Calculated properties

| Compound | Symmetry | Case | Functional | Remark | Result |
|---|---|---|---|---|---|
| Ho2Ge2O7 | P41212 | - | r2SCAN | - | number of electrons in occupied 2p states per O atom 5.0; O 2p-band center vs. VBM (occupied states) -1.78 eV |
| D023 Pd3In | - | - | r2SCAN | - | mean atoms-in-molecules (AIM) basin volume for Pd 16.4 Å^3; mean atoms-in-molecules (AIM) basin volume for In 14.6 Å^3 |
| Co1 In1 Ti1 | P-62m | - | r2SCAN | - | mean atoms-in-molecules (AIM) basin volume for Ti 11.3 Å^3; mean atoms-in-molecules (AIM) basin volume for Co 16.8 Å^3; mean atoms-in-molecules (AIM) basin volume for In 19.1 Å^3 |
| Ag6HfF12 | R-3 | - | r2SCAN | - | bulk modulus 60 GPa |
| Pd6 Si1 Sr2 | R-3m | - | r2SCAN | - | bulk modulus 107 GPa |
| Au1 Bi2 Ca3 Sn3 | P-62m | - | r2SCAN+rVV10 | elastically unstable | elastic tensor component C11 38.9 GPa; elastic tensor component C12 86.1 GPa; elastic tensor component C13 24.7 GPa; elastic tensor component C33 94.2 GPa; elastic tensor component C44 5.8 GPa |
| Ca2 Cu2 O5 | Pna2_1 | - | r2SCAN | - | bulk modulus 70 GPa |
| Ag1 Cl6 Mo1 Na1 | P-31c | - | r2SCAN+U | - | J_s 0.11 T |
| Rb4PaNp3Te8 | R-3m | - | r2SCAN+rVV10 | - | mean atoms-in-molecules (AIM) charge on Rb 0.77 e; mean atoms-in-molecules (AIM) charge on Pa 1.84 e; mean atoms-in-molecules (AIM) charge on Np 1.65 e; mean atoms-in-molecules (AIM) charge on Te -1.23 e |
| Cs2ZnP2Se6 | P-1 | - | r2SCAN | - | electronic band gap at the r2SCAN level without SOC 2.25 eV |
| Sr2ZnAl3 | Pmm2 | - | r2SCAN | - | V_zz at the Zn nucleus 9.94 ×10²¹ V/m²; EFG asymmetry parameter η at the Zn site 0.03; absolute value of eQV_zz/h at the zinc nucleus 29.3 MHz; maximum zinc nuclear quadrupole resonance (NQR) frequency 8.79 MHz |
| C16H17NO4 | P21 | - | r2SCAN+rVV10 shifted to the HSE06 gap | - | refractive index at 589 nm for light polarized along b 1.64; refractive index at 589 nm nearly normal to the ab plane 1.69; 589 nm refractive index along an indicatrix axis inclined at 3° to a 1.82 |
| In5 Mg4 Pt2 | P2/m | - | r2SCAN | - | mean atoms-in-molecules (AIM) charge on Mg 1.58 e; mean atoms-in-molecules (AIM) charge on Pt -2.02 e; mean atoms-in-molecules (AIM) charge on In -0.45 e |
| Hg1 I4 Li2 | I-42m | - | r2SCAN | - | electronic band gap at the r2SCAN level without SOC 2.43 eV |
| Ge2 Hf1 Ru1 | Pbam | - | r2SCAN | - | Fermi-level DOS projected onto Hf 5d orbitals (per eV per Hf atom) 0.57; Fermi-level DOS projected onto Ru 4d orbitals (per eV per Ru atom) 0.56; Fermi-level DOS projected onto Ge 4s orbitals (per eV per Ge atom) 0.017; Fermi-level DOS projected onto Ge 4p orbitals (per eV per Ge atom) 0.12 |
| Ag2 Ge1 Hg1 Se1 Te3 | Cm | - | r2SCAN+rVV10 shifted to the HSE06 gap | - | calculated E_onset − E_g 0.04 eV; E_onset (direct absorption, α = 10/μm) 1.41 eV; direct absorption coefficient at 589 nm 27 per μm; photovoltaic efficiency limit of a 0.5 μm film from direct optical transitions 15.3 % |
| Cs4TlF5 | I4 | - | r2SCAN | - | number of electrons in occupied 5p states per Cs atom 5.9; Cs 5p-band center vs. VBM (occupied states) -6.36 eV; number of electrons in occupied 6s states per Tl atom 1.8; Tl 6s-band center vs. VBM (occupied states) -2.52 eV; number of electrons in occupied 6p states per Tl atom 0.5; Tl 6p-band center vs. VBM (occupied states) -2.38 eV |
| F4 Hg2 Pu1 | C2/m | - | r2SCAN | - | heat of formation -2.66 eV atom⁻¹ |
| In1 Te2 Zr1 | R3m | - | r2SCAN+rVV10 | - | reflectance at 450 nm 36 %; reflectance at 550 nm 33 %; reflectance at 633 nm 38 %; reflectance at 650 nm 40 % |
| Ag1 Cl4 Cs1 Sr1 | P2_1/m | - | r2SCAN+rVV10 | - | m_h* along b 0.80 m₀; effective mass of holes at 9° to the a-axis 14 m₀; hole effective mass at 9° from the normal to the ab plane 44 m₀ |
| Hf2 N2 O1 | P1 | - | r2SCAN | - | atomisation energy per atom including spin-orbit effects 7.35 eV atom⁻¹ |
| HfZrSe4 | C2/m | - | HSE06 | - | calculated minimum direct energy gap 1.09 eV; calculated band gap in the presence of spin-orbit coupling 0.75 eV; calculated minimum direct band gap with spin-orbit coupling 0.91 eV |
| C20H20Cl2MnN4O2 | P-1 | - | r2SCAN+rVV10 | - | average manganese spin moment with its induced spin polarisation included 5 Bohr magnetons |
| Be3 Cd4 O12 Se1 Si3 | P-43n | - | r2SCAN | - | electron effective mass 0.42 m₀ |
| Cs1 Rb1 Se3 Sn1 | C2/m | 119Sn nuclear gamma resonance (NGR) spectrum | r2SCAN+rVV10 | - | Sn Mössbauer isomer shift with respect to CaSnO3 or SnO2 1.50 mm/s; Mössbauer quadrupole splitting of tin 1.18 mm/s; V_zz at the Sn nucleus -12.9 ×10²¹ V/m²; EFG asymmetry parameter η at the Sn site 0.82 |
| C2 Mn1 N2 S2 | C2/m | - | r2SCAN+rVV10 | - | mean atoms-in-molecules (AIM) charge on Mn 1.42 e; mean atoms-in-molecules (AIM) charge on C 0.59 e; mean atoms-in-molecules (AIM) charge on N -1.45 e; mean atoms-in-molecules (AIM) charge on S 0.15 e |
| Ca1 Cu1 P2 | Cmcm | - | r2SCAN | - | unscreened plasma frequency 6.11 eV; root mean square (RMS) electron velocity on the Fermi surface 10.0 ×10⁵ m/s; interconnect figure of merit ρλ 14.0 ×10⁻¹⁶ Ω m²; ħω_p,min 1.47 eV; largest principal plasma frequency 8.71 eV; figure of merit ρλ along the optimal transport axis 7.59 ×10⁻¹⁶ Ω m² |
| ZnCrP2O7 | P-1 | - | r2SCAN+U | - | V_zz at the Zn nucleus 5.72 ×10²¹ V/m²; EFG asymmetry parameter η at the Zn site 0.49; absolute value of eQV_zz/h at the zinc nucleus 16.9 MHz; maximum zinc nuclear quadrupole resonance (NQR) frequency 4.85 MHz; V_zz at the Cr nucleus 1.43 ×10²¹ V/m²; EFG asymmetry parameter η at the Cr site 0.60 |
| B5 Cd1 La1 O10 | P2_1/c | - | r2SCAN | - | elastic tensor component C11 198 GPa; elastic tensor component C12 106 GPa; elastic tensor component C13 135 GPa; elastic tensor component C22 250 GPa; elastic tensor component C23 104 GPa; elastic tensor component C33 233 GPa |
| As2 Bi1 I3 Sr6 | C2/m | - | r2SCAN+rVV10 | - | absolute value of eQV_zz/h at the arsenic nucleus 28.3 MHz; maximum arsenic nuclear quadrupole resonance (NQR) frequency 14.2 MHz |
| Al5 Pt2 Sr1 | Immm | - | r2SCAN | - | V_zz at the Sr nucleus 8.03 ×10²¹ V/m²; EFG asymmetry parameter η at the Sr site 0.27; absolute value of eQV_zz/h at the strontium nucleus 59.2 MHz; maximum strontium nuclear quadrupole resonance (NQR) frequency 9.82 MHz |
| C2 N4 Na1 Sc1 | Pbcn | - | r2SCAN shifted to the HSE06 gap | - | E_onset (direct absorption, α = 1/μm) 4.54 eV; calculated E_onset − E_g 0.13 eV; E_onset (direct absorption, α = 10/μm) 4.73 eV; direct absorption coefficient at 589 nm 0.00 per μm; photovoltaic efficiency limit of a 0.5 μm film from direct optical transitions 0.0 % |